First-principles data

hydroxylated (0001) surface of α-Al₂O₃ with a bridging OH density of 15.3 nm⁻², reaction O-H* + O-Co(C5H5)* → (O)2Co* + CpH (later ligand exchange; following O-H* + CoCp2 → O-Co(C5H5)* + CpH; the grafted Co is bonded to one O and two OH of the surface), surface supercell of 1.37 nm²
functional: rev-vdW-DF2//r²SCAN+rVV10
remark: not checked against measurements; its electronic state is in doubt; the initial surface has a lower form; the reference surface isn't in its lowest form; the surface rearranged as it relaxed
reaction energy (to the separated products): 2.59 eV
reaction energy (to the separated products, at the best site found): 2.06 eV
reaction energy (to the adsorbed products, before desorption): 0.96 eV

low-density a-InGaZnO₄ model with ρ = 5.53 g·cm⁻³, O atom (neighbours Ga at 1.82 Å (which has 4 O), Zn at 1.94 Å (4 O), Zn at 1.96 Å (4 O); 2.59 Å from the defect) at interstitial H (charge 0; as H on metal; nearest metals Zn at 1.7 Å, Zn at 1.8 Å, Ga at 2.6 Å, Ga at 3.3 Å and Zn at 3.3 Å)
functional: r2SCAN
remark: a learned potential made the glass; this form is never the stable one in HSE06
net s spin on the atom (in its PAW sphere): 0.003 electrons
net p spin on the atom (in its PAW sphere): 0.054 electrons

am-SiO₂ with a surface concentration of 4.1 Si-CH₃ moieties per nm², F atom (bonded to Hf; F-Hf 1.94 Å; one of 2 alike) of intact adsorbed HfF4, coverage 0.69 × 10¹⁴ cm⁻²
functional: r²SCAN+rVV10
remark: one small patch, and a learned potential made the glass
height above the adsorbate-free surface's top heavy atom: 1.0 Å

Cu_5 supported on the 0.25 ML (2×2) phase of hcp-bound O on Ru(0001), adsorbed without reacting with the surface
functional: r²SCAN+rVV10
remark: this method missed its lab check; rests on an intact structure that is metastable against reacting with the surface; the slab's magnetism may be an artefact
energy of the heaped or upright form less the flat-lying form: 0.61 eV

(111) crystal face of the monoclinic P21/c polymorph of HfO₂, with water at a chemical potential of -1.0 eV from a free molecule's energy at 0 K, lowest termination found
functional: r²SCAN+rVV10
remark: not checked against measurements
water coverage: 6.2 H2O per nm²

dimerized Si(100)-(2×1) surface saturated with one H atom per dimer atom, reaction Si-H* + Mo(C6H6)2 → Si-Mo(C6H6)(C6H6·H)*, supercell area of 1.18 nm²
functional: r²SCAN+rVV10
length of the new H-C bond in the product: 1.09 Å
length of the new Mo-Si bond in the product: 2.68 Å